Q: What does DFT (r2SCAN) give for tetragonal V4W5 in I4/mmm?
A: The density of states within about 0.2 eV of the Fermi level is 0.749 states/eV per atom.

Q: What does MS2 give for tetragonal Nb2PtPd9 in P4/mmm?
A: The density of states within about 0.4 eV of the Fermi level is 0.484 states/eV per atom.

Q: What does DFT (r2SCAN) give for Bi substituting for Se (site 2 of 3) in Cd6S2Se3Te in Cm (1 in 9)?
A: The substitution energy is 2.58 eV.

Q: What does DFT (r2SCAN) give for a (001)-oriented cubic WRu12 surface in Im-3 (film 3.6 angstroms in thickness)?
A: The mean distance to the nearest neighbour is 2.384 Å, the distance between the film's outermost nuclei is 2.348 Å and the shortest distance between two atoms is 2.342 Å.